Computed values

We ran LDA on a (001) slab of Zr2MoSi6 [C222] (slab thickness = 13.4 Å) and found that its vacuum work function is 3.78 eV. We ran optB88-vdW on a neutral Tl-on-Ba antisite in Ba2TlNbO6 [R-3] (30-atom cell) (remark: doubtful: the moment doesn't fit the electron count, so bands are partly filled on this k-mesh) and found that its total spin moment per cell is 0.875 μ_B and its maximum site-projected spin moment is 0.220 μ_B. We ran HSEsol+SOC on a (100) thin film of AuGeTe4 (thickness ≈ 10 Å, indices referred to the ordered cell, S substituted for the outermost Te) and found that its vacuum work function is 6.07 eV. When Au3CuIn2Sn6 [P-3m1] is calculated with PBEsol (remark: without LO-TO splitting), the highest Γ-point phonon frequency is 156 1/cm.